Relaxed structures from a DFT study of interstitial Pt in GeSi3 (P-4m2)

They can include metastable forms and reference structures, such as a clean host or a free molecule. Learned potentials proposed many of the starting structures, and made any amorphous part.

A periodic cell (Ge12PtSi36, charge -2), relaxed in r2SCAN:
49
Lattice="-3.8855 -7.7711 -5.4926 3.8855 -7.7711 5.4926 -7.7711 3.8855 5.4926" pbc="T T T"
Pt -3.453 -7.791 -2.987
Si -5.849 -5.784 -2.776
Si -5.649 -7.772 -1.517
Si -1.944 -3.917 -1.452
Si -1.942 -11.638 -1.424
Si -5.848 -3.884 -1.393
Si -1.841 -7.773 -1.269
Ge -3.872 -11.637 0.002
Ge -7.652 -7.78 -0.044
Ge -7.8 -3.894 0.012
Ge -3.87 -3.906 -0.01
Ge -3.827 -7.767 0.097
Si -0.064 -13.525 1.316
Si -0.04 -2.032 1.298
Si -3.885 -9.711 1.445
Si 0.003 -9.728 1.401
Si -7.764 -5.85 1.389
Si -3.872 -5.813 1.446
Si 0.027 -5.806 1.4
Si -3.895 -1.969 1.386
Si -7.781 -1.943 1.403
Si -5.827 -9.716 2.743
Si 1.931 -9.745 2.732
Si -5.817 -5.808 2.738
Si -5.822 -1.951 2.731
Si -1.94 -1.99 2.702
Si -9.707 -1.935 2.74
Si -1.934 -9.711 2.765
Si -9.683 -5.84 2.752
Si -1.911 -5.818 2.761
Si -5.845 -11.665 4.046
Si -5.795 -7.756 4.036
Si 1.891 -7.773 4.02
Si -1.921 -7.768 4.079
Si -5.803 -3.879 4.093
Si -1.935 -3.883 4.081
Si -5.755 -0.016 4.06
Ge -7.74 -7.716 5.425
Ge -7.733 -0.063 5.4
Ge -3.873 -7.781 5.478
Ge 0.009 -7.775 5.506
Ge -3.864 -3.888 5.509
Ge -7.675 -3.877 5.572
Si -3.898 -5.841 6.891
Si -0.021 -5.82 6.877
Si -3.883 -1.935 6.889
Si -1.946 -5.843 8.226
Si -5.822 -1.921 8.233
Ge -3.929 -3.886 10.864

A periodic cell (Ge12PtSi36, charge -1, atomic moments summing to 0.4 μB), relaxed in r2SCAN with forces of up to 0.16 eV/Å left:
49
Lattice="-3.8855 -7.7711 -5.4926 3.8855 -7.7711 5.4926 -7.7711 3.8855 5.4926" pbc="T T T"
Pt -3.415 -7.797 -2.977
Si -5.854 -5.785 -2.779
Si -5.7 -7.766 -1.484
Si -1.942 -11.649 -1.417
Si -5.845 -3.88 -1.398
Si -1.951 -3.91 -1.438
Si -1.82 -7.775 -1.254
Ge -3.871 -11.642 0.001
Ge -7.688 -7.78 -0.042
Ge -7.792 -3.893 0.009
Ge -3.879 -3.897 -0.01
Ge -3.828 -7.767 0.08
Si -0.068 -13.531 1.315
Si -0.039 -2.032 1.295
Si -3.883 -9.719 1.431
Si 0.008 -9.733 1.409
Si -7.754 -5.849 1.384
Si -3.869 -5.809 1.428
Si 0.028 -5.806 1.408
Si -3.895 -1.956 1.38
Si -7.779 -1.944 1.396
Si -5.826 -9.72 2.742
Si -5.812 -5.816 2.737
Si -5.823 -1.953 2.725
Si -1.941 -1.974 2.702
Si -9.698 -1.935 2.746
Si -1.936 -9.71 2.758
Si -9.668 -5.85 2.755
Si -1.917 -5.815 2.754
Si -5.802 -7.763 4.047
Si 1.89 -7.774 4.028
Si -5.836 -11.666 4.058
Si -1.933 -7.765 4.077
Si -5.792 -3.881 4.083
Si -1.926 -3.878 4.082
Si -5.774 -0.016 4.053
Ge -7.745 -7.72 5.432
Ge -7.742 -0.065 5.406
Ge -3.878 -7.778 5.48
Ge -0.004 -7.768 5.497
Ge -3.859 -3.89 5.497
Ge -7.653 -3.88 5.575
Si -3.896 -5.84 6.884
Si -0.026 -5.82 6.877
Si -3.876 -1.938 6.88
Si -5.834 -5.855 8.228
Si -1.952 -5.838 8.224
Si -5.816 -1.924 8.231
Ge -3.929 -3.886 10.87

A periodic cell (Ge12PtSi36, charge -1, atomic moments summing to 0.3 μB), relaxed in r2SCAN:
49
Lattice="-3.8855 -7.7711 -5.4926 3.8855 -7.7711 5.4926 -7.7711 3.8855 5.4926" pbc="T T T"
Si -5.83 -5.86 -2.754
Si -1.925 -9.721 -2.714
Si -1.986 -5.908 -2.721
Si -1.923 -11.666 -1.39
Si -5.862 -7.786 -1.397
Si -1.941 -7.791 -1.379
Si -5.849 -3.913 -1.441
Si -2.027 -3.881 -1.234
Ge -7.808 -3.943 -0.072
Ge 0.02 -11.676 0.035
Ge -3.906 -7.792 0.009
Ge 0.001 -7.765 0.014
Ge 0.009 -0.021 0.017
Ge -3.989 -3.919 0.069
Ge -0.022 -3.881 0.084
Si -7.737 -2.052 1.335
Si -0.01 -13.635 1.413
Si -3.914 -9.734 1.401
Si -0.009 -9.711 1.399
Si -7.801 -5.85 1.369
Si -3.917 -5.874 1.434
Si 0.014 -5.835 1.434
Si -3.891 -1.953 1.421
Si 0.017 -1.935 1.45
Si -5.873 -9.738 2.707
Si -1.953 -9.739 2.721
Si -5.876 -5.857 2.734
Si -1.938 -5.84 2.741
Si -5.838 -1.976 2.731
Si -1.937 -1.947 2.749
Si 1.873 -9.659 2.801
Si 1.952 -5.831 2.775
Si -5.865 -11.667 4.046
Si -5.868 -7.801 4.04
Si -1.891 -7.794 4.038
Si -5.932 -0.004 4.034
Si 1.956 -7.762 4.12
Si -5.858 -3.91 4.057
Si -1.934 -3.894 4.062
Ge -3.86 -7.791 5.331
Ge -3.906 -3.85 5.427
Ge 0.007 -7.787 5.507
Ge 0.001 -3.901 5.492
Ge -3.957 -0.007 5.46
Si -3.844 -5.751 6.814
Si 0.004 -5.84 6.891
Si -3.926 -1.941 6.858
Pt -4.611 -7.767 7.802
Si -1.943 -5.811 8.203

A periodic cell (Ge12PtSi36, charge -1, atomic moments summing to 0.3 μB), relaxed in r2SCAN with forces of up to 0.11 eV/Å left:
49
Lattice="-3.8855 -7.7711 -5.4926 3.8855 -7.7711 5.4926 -7.7711 3.8855 5.4926" pbc="T T T"
Si -5.884 -5.879 -2.752
Si -1.958 -9.72 -2.739
Si -1.976 -11.68 -1.453
Si -5.846 -7.806 -1.426
Si -1.948 -7.778 -1.427
Si -5.957 -3.967 -1.386
Si -1.85 -3.93 -1.346
Ge -0.013 -15.441 0.031
Ge -3.897 -7.81 -0.026
Ge -7.838 -3.887 0.045
Ge -3.907 -3.931 0.096
Si -0.014 -9.623 1.23
Si -3.914 -9.765 1.35
Si -3.901 -5.895 1.405
Si -7.797 -5.849 1.409
Si -0.005 -5.787 1.406
Si -3.896 -1.951 1.409
Si -7.784 -1.94 1.403
Si -0.002 -1.866 1.405
Si -0.014 -13.45 1.455
Si -5.837 -9.743 2.71
Si -2.013 -9.701 2.705
Si 1.933 -5.851 2.732
Si -5.839 -5.846 2.73
Si -1.956 -5.85 2.74
Si -1.947 -1.964 2.741
Si -5.831 -1.93 2.734
Si -9.696 -1.945 2.768
Pt -0.017 -11.083 3.069
Si -5.833 -7.798 4.029
Si -5.812 -3.881 4.038
Si -5.865 -11.658 4.08
Si -1.974 -7.796 4.063
Si 1.95 -7.766 4.081
Si -1.949 -3.912 4.061
Si -5.832 0.005 4.086
Ge -7.782 -7.72 5.393
Ge -7.757 -3.77 5.43
Ge -3.91 -7.785 5.477
Ge -0.018 -7.813 5.459
Ge -3.888 -3.902 5.474
Ge -0.01 -3.94 5.471
Ge -3.89 -0.01 5.492
Ge -7.721 0.065 5.558
Si -0.031 -5.882 6.867
Si -3.895 -5.846 6.871
Si -3.905 -1.962 6.875
Si -5.788 -5.793 8.23
Si -1.957 -5.832 8.233

A periodic cell (Ge12PtSi36), relaxed in r2SCAN with forces of up to 0.20 eV/Å left:
49
Lattice="-3.8855 -7.7711 -5.4926 3.8855 -7.7711 5.4926 -7.7711 3.8855 5.4926" pbc="T T T"
Si -5.835 -5.858 -2.755
Si -1.929 -9.716 -2.712
Si -1.999 -5.919 -2.72
Si -1.936 -11.663 -1.388
Si -5.849 -7.785 -1.402
Si -1.925 -7.793 -1.364
Si -5.864 -3.905 -1.444
Si -2.024 -3.876 -1.221
Ge -7.816 -3.949 -0.066
Ge 0.009 -11.676 0.025
Ge -3.9 -7.789 0
Ge 0.009 -7.768 0.019
Ge 0.009 -0.023 0.021
Ge -4.003 -3.913 0.052
Ge -0.011 -3.885 0.076
Si -7.723 -2.054 1.324
Si -0.015 -13.631 1.405
Si -3.911 -9.73 1.393
Si -0.018 -9.714 1.396
Si -7.8 -5.851 1.379
Si -3.908 -5.866 1.418
Si 0.017 -5.841 1.43
Si -3.88 -1.954 1.415
Si 0.022 -1.938 1.444
Si -5.866 -9.734 2.711
Si -1.961 -9.726 2.723
Si -5.868 -5.854 2.729
Si -1.939 -5.837 2.742
Si -5.831 -1.972 2.728
Si 1.862 -9.647 2.797
Si 1.95 -5.834 2.774
Si -1.935 -1.95 2.753
Si -5.869 -7.797 4.046
Si -5.867 -11.665 4.057
Si -1.876 -7.786 4.051
Si 1.969 -7.757 4.126
Si -5.86 -3.91 4.057
Si -1.942 -3.896 4.078
Si -5.901 -0.007 4.054
Ge -3.857 -7.8 5.331
Ge -3.92 -3.856 5.43
Ge 0.02 -7.785 5.508
Ge -0.007 -3.901 5.497
Ge -3.933 -0.014 5.466
Si -3.839 -5.75 6.819
Si 0.003 -5.84 6.891
Si -3.92 -1.952 6.867
Pt -4.695 -7.776 7.754
Si -1.943 -5.821 8.212

A periodic cell (Ge12PtSi36, charge -2), relaxed in r2SCAN with forces of up to 0.11 eV/Å left:
49
Lattice="-3.8855 -7.7711 -5.4926 3.8855 -7.7711 5.4926 -7.7711 3.8855 5.4926" pbc="T T T"
Ge -3.845 -7.773 -5.435
Si -5.814 -5.825 -2.771
Si -1.951 -9.747 -2.697
Si -1.962 -5.783 -2.684
Si -5.779 -3.878 -1.46
Si -1.919 -11.648 -1.38
Si -5.827 -7.766 -1.438
Si -1.903 -3.863 -1.372
Si -2.045 -7.768 -1.222
Ge -7.742 -3.871 -0.143
Ge -3.896 -11.647 0.005
Ge -3.864 -3.867 0.008
Ge -3.992 -7.773 0.111
Ge -0.044 -7.739 0.115
Si -7.727 -5.899 1.314
Si -7.741 -1.846 1.319
Si 0.03 -13.579 1.414
Si -3.875 -5.793 1.434
Si 0.017 -1.956 1.442
Si -3.869 -1.92 1.403
Si -3.914 -9.744 1.457
Si 0.029 -9.694 1.454
Si 0.033 -5.789 1.473
Pt -8.327 -3.874 2.445
Si -5.875 -9.715 2.749
Si -1.924 -9.695 2.744
Si -5.834 -5.841 2.717
Si -5.827 -1.879 2.692
Si -1.931 -1.942 2.748
Si -1.919 -5.794 2.758
Si -5.861 -11.664 4.043
Si -1.897 -7.746 4.049
Si -6.009 -3.858 3.987
Si -5.848 0.019 4.025
Si -5.829 -7.761 4.053
Si 1.996 -7.754 4.104
Si -1.994 -3.866 4.112
Ge -3.865 -7.7 5.425
Ge -4.012 -3.862 5.434
Ge -3.908 -0.039 5.412
Ge 0.031 -7.756 5.491
Ge -7.737 -7.741 5.517
Ge -7.727 0.007 5.521
Si -3.918 -5.785 6.848
Si -0.011 -5.817 6.899
Si -3.902 -1.95 6.852
Si -1.976 -5.825 8.194
Si -5.797 -5.809 8.277
Si -5.782 -1.923 8.277

A periodic cell (Ge12PtSi36, charge -1, net moment 1 μB), relaxed in HSE06:
49
Lattice="-3.8855 -7.7711 -5.4926 3.8855 -7.7711 5.4926 -7.7711 3.8855 5.4926" pbc="T T T"
Si -5.83 -5.86 -2.754
Si -1.925 -9.721 -2.714
Si -1.986 -5.908 -2.721
Si -1.923 -11.666 -1.39
Si -5.862 -7.786 -1.397
Si -1.941 -7.791 -1.379
Si -5.849 -3.913 -1.441
Si -2.027 -3.881 -1.234
Ge -7.808 -3.943 -0.072
Ge 0.02 -11.676 0.035
Ge -3.906 -7.792 0.009
Ge 0.001 -7.765 0.014
Ge 0.009 -0.021 0.017
Ge -3.989 -3.919 0.069
Ge -0.022 -3.881 0.084
Si -7.737 -2.052 1.335
Si -0.01 -13.635 1.413
Si -3.914 -9.734 1.401
Si -0.009 -9.711 1.399
Si -7.801 -5.85 1.369
Si -3.917 -5.874 1.434
Si 0.014 -5.835 1.434
Si -3.891 -1.953 1.421
Si 0.017 -1.935 1.45
Si -5.873 -9.738 2.707
Si -1.953 -9.739 2.721
Si -5.876 -5.857 2.734
Si -1.938 -5.84 2.741
Si -5.838 -1.976 2.731
Si -1.937 -1.947 2.749
Si 1.873 -9.659 2.801
Si 1.952 -5.831 2.775
Si -5.865 -11.667 4.046
Si -5.868 -7.801 4.04
Si -1.891 -7.794 4.038
Si -5.932 -0.004 4.034
Si 1.956 -7.762 4.12
Si -5.858 -3.91 4.057
Si -1.934 -3.894 4.062
Ge -3.86 -7.791 5.331
Ge -3.906 -3.85 5.427
Ge 0.007 -7.787 5.507
Ge 0.001 -3.901 5.492
Ge -3.957 -0.007 5.46
Si -3.844 -5.751 6.814
Si 0.004 -5.84 6.891
Si -3.926 -1.941 6.858
Pt -4.611 -7.767 7.802
Si -1.943 -5.811 8.203

A periodic cell (Ge12PtSi36, charge -2), relaxed in HSE06:
49
Lattice="-3.8855 -7.7711 -5.4926 3.8855 -7.7711 5.4926 -7.7711 3.8855 5.4926" pbc="T T T"
Si -5.815 -5.825 -2.767
Si -1.955 -9.747 -2.705
Si -1.966 -5.782 -2.694
Si -5.789 -3.875 -1.456
Si -1.928 -11.649 -1.381
Si -5.827 -7.769 -1.431
Si -1.917 -3.865 -1.374
Si -2.036 -7.765 -1.229
Ge -7.743 -3.872 -0.132
Ge -3.9 -11.647 0.011
Ge -3.874 -3.869 0.009
Ge -3.981 -7.768 0.099
Ge -0.04 -7.741 0.111
Ge -11.617 -3.885 0.05
Si -7.723 -5.895 1.322
Si -7.734 -1.851 1.326
Si 0.023 -13.577 1.408
Si -3.913 -9.734 1.448
Si 0.027 -9.693 1.449
Si -3.879 -5.797 1.43
Si 0.016 -1.958 1.428
Si -3.868 -1.919 1.4
Si 0.03 -5.792 1.465
Pt -8.33 -3.874 2.447
Si -5.87 -9.714 2.747
Si -1.926 -9.694 2.742
Si -5.83 -5.839 2.725
Si -5.821 -1.88 2.699
Si -1.928 -1.94 2.744
Si -1.921 -5.795 2.753
Si -5.853 -11.66 4.048
Si -5.995 -3.858 3.998
Si -5.842 0.019 4.035
Si -5.827 -7.762 4.059
Si 1.991 -7.756 4.105
Si -1.905 -7.744 4.051
Si -1.991 -3.867 4.11
Ge -3.867 -7.707 5.431
Ge -3.996 -3.864 5.447
Ge -3.904 -0.034 5.421
Ge 0.025 -7.755 5.489
Ge -7.744 -7.74 5.512
Ge -7.738 0.003 5.511
Si -3.911 -5.791 6.849
Si -0.009 -5.819 6.898
Si -3.9 -1.946 6.853
Si -1.971 -5.824 8.201
Si -5.798 -5.81 8.272
Si -5.787 -1.925 8.273

A periodic cell (Ge12PtSi36, charge -1, net moment 1 μB), relaxed in DD-RSH-CAM:
49
Lattice="-3.8855 -7.7711 -5.4926 3.8855 -7.7711 5.4926 -7.7711 3.8855 5.4926" pbc="T T T"
Ge -3.872 -7.793 -5.471
Si -5.833 -5.856 -2.755
Si -1.922 -9.722 -2.717
Si -1.985 -5.914 -2.713
Si -1.917 -11.661 -1.392
Si -5.868 -7.786 -1.405
Si -1.936 -7.8 -1.375
Si -5.852 -3.91 -1.445
Si -2.042 -3.888 -1.237
Ge -7.812 -3.953 -0.071
Ge 0.026 -11.68 0.036
Ge -3.909 -7.795 0
Ge 0.007 -7.769 0.019
Ge -4 -3.914 0.078
Ge -0.029 -3.879 0.074
Si -7.739 -2.05 1.327
Si -0.007 -13.634 1.421
Si -3.911 -9.732 1.403
Si -0.006 -9.717 1.404
Si -7.797 -5.86 1.374
Si -3.918 -5.881 1.432
Si 0.009 -5.831 1.431
Si -3.886 -1.943 1.424
Si 0.018 -1.938 1.453
Si -5.868 -9.736 2.708
Si -1.952 -9.736 2.72
Si -5.874 -5.852 2.736
Si -1.942 -5.835 2.738
Si -5.84 -1.975 2.724
Si 1.876 -9.658 2.804
Si 1.944 -5.824 2.774
Si -1.935 -1.952 2.752
Si -5.868 -11.666 4.039
Si -5.863 -7.799 4.036
Si -1.888 -7.79 4.031
Si -5.929 -0.009 4.032
Si 1.964 -7.755 4.115
Si -5.856 -3.906 4.055
Si -1.928 -3.896 4.065
Ge -3.856 -7.788 5.333
Ge -3.904 -3.842 5.43
Ge 0.011 -7.781 5.503
Ge 0.008 -3.901 5.494
Ge -3.96 -0.014 5.458
Si -3.85 -5.75 6.816
Si -0.001 -5.84 6.897
Si -3.926 -1.939 6.871
Pt -4.622 -7.771 7.8
Si -1.949 -5.816 8.205

A periodic cell (Ge12PtSi36, charge -2), relaxed in DD-RSH-CAM with forces of up to 0.10 eV/Å left:
49
Lattice="-3.8855 -7.7711 -5.4926 3.8855 -7.7711 5.4926 -7.7711 3.8855 5.4926" pbc="T T T"
Si -5.812 -5.826 -2.768
Si -1.953 -9.749 -2.702
Si -1.963 -5.779 -2.689
Si -5.791 -3.875 -1.464
Si -1.928 -11.652 -1.384
Si -5.825 -7.769 -1.438
Si -1.915 -3.861 -1.375
Si -2.043 -7.765 -1.231
Ge -7.744 -3.872 -0.132
Ge -3.877 -3.868 0.008
Ge -3.986 -7.768 0.105
Ge -0.041 -7.739 0.108
Ge -11.618 -3.886 0.051
Si -7.727 -5.898 1.32
Si -7.739 -1.848 1.324
Si 0.027 -13.579 1.413
Si -3.88 -5.794 1.435
Si 0.018 -1.955 1.435
Si -3.869 -1.921 1.405
Si -3.913 -9.738 1.453
Si 0.028 -9.691 1.45
Si 0.031 -5.793 1.469
Pt -8.334 -3.873 2.445
Si -5.87 -9.714 2.749
Si -1.925 -9.691 2.741
Si -5.833 -5.839 2.723
Si -5.825 -1.88 2.696
Si -1.928 -1.939 2.744
Si -1.92 -5.798 2.753
Si -5.855 -11.661 4.044
Si -1.899 -7.745 4.048
Si -5.991 -3.858 3.995
Si -5.842 0.018 4.029
Si -5.826 -7.762 4.055
Si 1.991 -7.756 4.101
Si -1.993 -3.867 4.101
Ge -3.863 -7.7 5.431
Ge -3.996 -3.865 5.447
Ge -3.902 -0.039 5.42
Ge 0.028 -7.756 5.493
Ge -7.743 -7.741 5.514
Ge -0.017 -3.876 5.502
Ge -7.734 0.005 5.515
Si -3.912 -5.788 6.856
Si -0.008 -5.817 6.903
Si -3.899 -1.949 6.859
Si -1.971 -5.825 8.2
Si -5.8 -5.808 8.273
Si -5.786 -1.926 8.274
